Simulation summary

| Formula | Space group | Functional | Result |
|---|---|---|---|
| Ni₂VS₃ | P2₁/m | r2SCAN+rVV10 | 3d-projected local density of states at the Fermi level per eV per nickel atom 0.69; 3d-projected local density of states at the Fermi level per eV per vanadium atom 0.41; 3p-projected local density of states at the Fermi level per eV per sulfur atom 0.30 |
| ZrCu₄ | I4/m | DFT (r2SCAN) | 4d-projected local density of states at the Fermi level per eV per zirconium atom 1.07; 3d-projected local density of states at the Fermi level per eV per copper atom 0.096 |
| Nb₆RhC₄ | Cmcm | DFT (r2SCAN) | 4d-projected local density of states at the Fermi level per eV per niobium atom 0.51; 4d-projected local density of states at the Fermi level per eV per rhodium atom 0.60; 2p-projected local density of states at the Fermi level per eV per carbon atom 0.10 |
| Hf₃SnC | Cmcm | DFT (r2SCAN) | 5d-projected local density of states at the Fermi level per eV per hafnium atom 0.59; 5s-projected local density of states at the Fermi level per eV per tin atom 0.011; 5p-projected local density of states at the Fermi level per eV per tin atom 0.13; 2p-projected local density of states at the Fermi level per eV per carbon atom 0.061 |